reduced-density amorphous InGaZnO₄ (ρ = 5.53 g cm⁻³), O atom (neighbours Ga at 1.83 Å (which has 4 O), Ga at 1.88 Å (4 O), Zn at 2.07 Å (5 O); 3.77 Å from the defect) at an O vacancy (charge 0; the missing O was bonded to 1 In, 2 Ga and 1 Zn; nearest metals Zn at 1.5 Å, Ga at 1.7 Å, Ga at 2.3 Å, In at 2.4 Å and Ga at 3.7 Å)
functional: r²SCAN ΔSCF
remark: not checked against measurements; a learned potential made the glass
ΔBE(O 1s) relative to the O mean in the defect-free film: 0.11 eV